With r2SCAN, we obtain for the (001) surface of Ba<sub>2</sub>HfO<sub>4</sub> in No. 139 (O termination above Ba) a vertical relaxation of surface oxygen (negative towards the centre of the slab) of -0.03 Å. Calculations on the (100) surface of MnPd<sub>2</sub> in No. 62 (Pd termination above MnPd) with r2SCAN yield a vertical relaxation of surface palladium (negative towards the centre of the slab) of -0.07 Å. With r2SCAN, we obtain for the (110) surface of Heusler Co<sub>2</sub>GaTa (Co2GaTa termination above Co2GaTa) a vertical relaxation of surface cobalt (negative towards the centre of the slab) of -0.11 Å, a vertical relaxation of surface tantalum (negative towards the centre of the slab) of -0.02 Å and a vertical relaxation of surface gallium (negative towards the centre of the slab) of 0.09 Å. With r2SCAN, we obtain for the (111) surface of L12 AlTi<sub>3</sub> (AlTi3 termination above AlTi3) a vertical relaxation of surface titanium (negative towards the centre of the slab) of -0.07 Å and a vertical relaxation of surface aluminum (negative towards the centre of the slab) of 0.06 Å. With r2SCAN, we obtain for the (211) surface of B<sub>4</sub>VY in No. 55 (B4VY termination above B4VY) a vertical relaxation of surface yttrium (negative towards the centre of the slab) of 0.09 Å and a vertical relaxation of surface vanadium (negative towards the centre of the slab) of -0.09 Å. With r2SCAN, we obtain for the (10-10) surface of Gd3MnAlS7 in P63 (ending in half a plane of Mn over 2 S) a vertical relaxation of surface manganese (negative towards the centre of the slab) of -0.35 Å. With r2SCAN+rVV10, we obtain for the (001) surface of β-Cl<sub>4</sub>Re (Cl termination above Cl and Cl) a vertical relaxation of surface chlorine (negative towards the centre of the slab) of -0.01 Å. With r2SCAN, we obtain for the (10-10) surface of Zr5Al3C in P63/mcm (ending in Al over Zr) a vertical relaxation of surface aluminum (negative towards the centre of the slab) of 0.01 Å. Calculations on the (11-20) surface of WO3 in R-3c (ending in half a plane of W over O) with r2SCAN yield a vertical relaxation of surface tungsten (negative towards the centre of the slab) of -0.86 Å. Calculations on the (001) surface of Ga<sub>2</sub>InZn<sub>2</sub> in No. 139 (a half-occupied layer of In termination above Zn) with r2SCAN yield a vertical relaxation of surface indium (negative towards the centre of the slab) of -0.24 Å. Calculations on the (111) surface of double perovskite Ba<sub>2</sub>MgO<sub>6</sub>U (a half-occupied layer of Mg termination above BaO<sub>3</sub>) with r2SCAN yield a vertical relaxation of surface magnesium (negative towards the centre of the slab) of -0.52 Å. Calculations on the (103) surface of Au<sub>2</sub>Si<sub>2</sub>Y in No. 139 (Au termination above Si) with r2SCAN yield a vertical relaxation of surface gold (negative towards the centre of the slab) of -0.33 Å.